{"formula": "TiNiGe2", "sg": "Pmn2_1", "xc": "DFT-r2SCAN", "DOS near E_F (about ±0.2 eV) [states/eV per atom]": 0.434}